* β-phase Si₃N₄(0001) with surface group densities of 6.0 nm⁻² (NH₂) and 6.0 nm⁻² (NH), reaction N-H* + N-Hf(NH2)3* → (N)2Hf(NH2)2* + NH3 (condensation; following N-H* + HfCl4 → N-HfCl3* + HCl and then N-HfCl3* + NH3 → N-HfCl2(NH2)* + HCl and then N-HfCl2(NH2)* + NH3 → N-HfCl(NH2)2* + HCl and then N-HfCl(NH2)2* + NH3 → N-Hf(NH2)3* + HCl; the grafted Hf is bonded to one N and two NH2 of the surface), surface cell area 1.50 nm²: r2SCAN+rVV10 Bader charge of the reacting H atom at the transition state 0.50 e, Bader charge of the reacting Hf atom at the transition state 2.58 e
* hydroxylated monoclinic HfO2(001), with 7.6 bridging OH per nm², reaction O-H* + Hf(NMe2)4 → O-Hf(NMe2)3* + HNMe2 (first ligand exchange), 1.06 nm² cell: r2SCAN+rVV10 (remark: crowded by its periodic images) Bader charge of the reacting H atom at the transition state 0.58 e, Bader charge of the reacting Hf atom at the transition state 2.54 e, Bader charge of the reacting N atom at the transition state -1.24 e
* bare Ru(0001) surface, reaction C4H7O* + H2O → butanal + OH* at a full inhibitor layer of butanal (bound by butanal → C4H7O* + ½ H2; 3.8 per nm²), 1.57 nm² surface unit cell: r2SCAN+rVV10 Bader charge of the reacting H atom at the transition state 0.34 e
* α-cristobalite SiO₂(101) terminated by 4.9 non-geminal single silanol groups per nm², reaction O-H* + VOCl3 → O-VOCl2* + HCl (first ligand exchange), surface cell area 1.63 nm²: r2SCAN+rVV10 Bader charge of the reacting H atom at the transition state 0.62 e, Bader charge of the reacting V atom at the transition state 2.09 e, Bader charge of the reacting Cl atom at the transition state -0.69 e
* native cobalt oxide, modelled as wurtzite CoO(0001) with 5.7 bridging OH/nm², reaction O-H* + Hf(NEtMe)4 → O-Hf(NEtMe)3* + HNEtMe (Hf(NEtMe)4 = tetrakis(ethylmethylamido)hafnium), 1.40 nm² surface unit cell: r2SCAN+rVV10 Bader charge of the reacting H atom at the transition state 0.56 e, Bader charge of the reacting Hf atom at the transition state 2.57 e, Bader charge of the reacting N atom at the transition state -1.23 e
* otherwise hydrogen-terminated GaN(0001) surface with one substitutional indium atom on the nearest same-sublattice top-layer site not bonded to the reaction site, reaction NH2* + H* → NH3(g) (recombinative desorption) at two neighbouring top atoms (Ga-NH2 and Ga-H), 75% H coverage of the top-layer atoms, lateral cell area 1.05 nm²: r2SCAN+rVV10 Bader charge of the reacting H atom at the transition state 0.12 e, Bader charge of the reacting N atom at the transition state -1.21 e
* bare W(110) surface, reaction [C4H9O3P]H* + MoO2Cl2 → [C4H9O3P]MoOCl2(OH)* at a full inhibitor layer of butylphosphonic acid (bound by BuPO3H2 → PC4H10O3* + ½ H2; 5.4 per nm²), less one molecule per cell,, 1.48 nm² surface unit cell: r2SCAN+rVV10 (remark: its electronic state is in doubt; the reference layer relaxed to a lower form) Bader charge of the reacting H atom at the transition state 0.63 e, Bader charge of the reacting Mo atom at the transition state 2.09 e
* O-terminated TiN(111) with 1 ML O on the sites of the next N layer and H on 1/3 of the O atoms, reaction O-H* + RuO4 → O* and (RuO4·H)*, 0.93 nm² surface unit cell: r2SCAN+rVV10 Bader charge of the reacting H atom at the transition state 0.66 e
* hydroxylated monoclinic ZrO₂(1̄11) with 4.5 bridging OH nm⁻², reaction C4H9O2* + H* → C4H10O2 at a full inhibitor layer of butanal (bound by butanal + H* → C4H9O*; 3.0 per nm²), 1.33 nm² surface unit cell: r2SCAN+rVV10 (remark: the reference surface relaxed to a lower form) Bader charge of the reacting H atom at the transition state 0.61 e
* hydroxylated α-Al2O3(0001), with 15.3 bridging OH per nm², reaction O-H* + O-SiH2(NHtBu)* → (O)2SiH2* + tBuNH2 (later ligand exchange; following O-H* + SiH2(NHtBu)2 → O-SiH2(NHtBu)* + tBuNH2; the grafted Si is bonded to one O of the surface), 1.37 nm² cell: r2SCAN+rVV10 Bader charge of the reacting H atom at the transition state 0.57 e, Bader charge of the reacting Si atom at the transition state 3.10 e, Bader charge of the reacting N atom at the transition state -1.34 e
* otherwise H-covered GaN(0001), with one Sc atom in the nearest like top site that isn't bonded to the site, reaction NH2* + H* → NH3(g) (recombinative desorption) at two neighbouring top atoms (Ga-NH2 and Ga-H), H on three top atoms in four, 1.05 nm² cell: r2SCAN+rVV10 (remark: the surface rearranged as it relaxed) Bader charge of the reacting H atom at the transition state 0.14 e, Bader charge of the reacting N atom at the transition state -1.20 e
* amorphous TiO₂ film surface with an areal OH density of 4.1/nm², reaction O-H* + TiCl4 → O-TiCl3* + HCl at a full inhibitor layer of butanethiol (bound by BuSH + OH* → C4H9S* + H2O; 2.7 per nm²), 1.46 nm² surface unit cell: r2SCAN+rVV10 (remark: an unconfirmed saddle; one patch of a glass that a learned potential made) Bader charge of the reacting H atom at the transition state 0.46 e, Bader charge of the reacting Ti atom at the transition state 2.08 e, Bader charge of the reacting Cl atom at the transition state -0.49 e
* OH-covered a-Ta₂O₅ with 4.7 OH nm⁻², reaction O-H* + AlMe2Cl → O-AlMeCl* + CH4 (first ligand exchange), surface cell area 1.27 nm²: r2SCAN+rVV10 (remark: one patch of a glass that a learned potential made) Bader charge of the reacting H atom at the transition state 0.48 e, Bader charge of the reacting Al atom at the transition state 2.46 e, Bader charge of the reacting C atom at the transition state -0.69 e
* otherwise hydrogen-passivated GaN(0001) with an in-plane strain of +1.5%, reaction NH2* + H* → NH3(g) (recombinative desorption) at two neighbouring top atoms (Ga-NH2 and Ga-H), 75% H coverage of the top-layer atoms, lateral cell area 1.08 nm²: r2SCAN+rVV10 Bader charge of the reacting H atom at the transition state 0.10 e, Bader charge of the reacting N atom at the transition state -1.20 e
* amorphous MoO₃ surface bearing 4.1 OH groups per square nanometer, a model of the native oxide on Mo metal, reaction O-H* + Si(nPr)(OMe)3 → O-Si(nPr)(OMe)2* + MeOH (Si(nPr)(OMe)3 = trimethoxy(propyl)silane), 1.46 nm² surface unit cell: r2SCAN+rVV10 (remark: one patch of a glass that a learned potential made) Bader charge of the reacting H atom at the transition state 0.62 e, Bader charge of the reacting Si atom at the transition state 3.20 e
* bare Mo(110), reaction AcOH → C2H3O* + O* + H* (in which further bonds part too; AcOH = acetic acid), 1.12 nm² cell: r2SCAN+rVV10 Bader charge of the reacting H atom at the transition state 0.13 e
* amorphous WO₃ surface bearing 4.1 OH groups per square nanometer, a model of the native oxide on W metal, reaction [C4H12NSi]H* + Ru(EtCp)2 → [C4H12NSi]Ru(EtCp)* + EtCpH (Ru(EtCp)2 = bis(ethylcyclopentadienyl)ruthenium) at a full inhibitor layer of bis(dimethylamino)dimethylsilane (bound by SiMe2(NMe2)2 + 2 H* → SiC4H13N* + C2H7N; 2.0 per nm²), less one molecule per cell,, 1.46 nm² surface unit cell: r2SCAN+rVV10 (remark: one patch of a glass that a learned potential made) Bader charge of the reacting H atom at the transition state 0.34 e, Bader charge of the reacting N atom at the transition state -1.38 e, Bader charge of the reacting Ru atom at the transition state 0.79 e, Bader charge of the reacting C atom at the transition state -0.19 e